Calculated properties

The neutral zirconium vacancy (5-fold site) in TiZr2C2 [C2/m] (30-atom cell) was studied in TASK, where its density of states N(E) averaged over approximately E_F ± 0.4 eV equals 0.468 states/eV per atom.
Within MACE-MPA-0+D3(BJ) (machine-learned potential), the (110) surface of MgSO4 [I4_1/amd] (9.3 Å film) is found to have a surface energy γ of 0.7 J m⁻².
A neutral Co-on-Nb antisite (next to 1 Co and 7 Mo) in Nb6Mo5Co [C2/m] (24-atom cell) was studied in DFT (r2SCAN), where its average outward relaxation of the first-neighbor shell around the defect equals -0.030 Å and its max. displacement of host atoms equals 0.046 Å.
Within DFT-PBEsol, the (100) surface of InPtMg [I4mm] (8.7 Å film) is found to have an electron work function of 3.9 eV.
Ag2Si4BiAs5 [P1] was studied in PET-OMAD-S (machine-learned potential), where its bulk modulus K equals 61 GPa.
η2-AlCu [C2/m] was studied in hybrid DFT (HSE06) (remark: doubtful), where its density of states N(E) averaged over approximately E_F ± 0.4 eV equals 0.157 states/eV per atom.
ZrTaC [C2/m] was studied in DFT-PBEsol, where its heat of formation equals -0.6 eV/atom.
The (110) surface of L21 InCu2Y (4.6 Å film) was studied in HISS, where its calculated band gap equals 0.0 eV.